Calculated properties

CaSnSe2 (space group I4_1/amd)
functional: r2SCAN+rVV10
bulk modulus: 54 GPa

LaNiB3O7 (space group Cmme)
functional: DFT-r2SCAN
bulk modulus: 208 GPa

Na2Hg2Se3 (space group C2/c)
functional: DFT-r2SCAN
bulk modulus: 30 GPa

Sc5Si2Te2 (space group Cmce)
functional: DFT-r2SCAN
bulk modulus: 76 GPa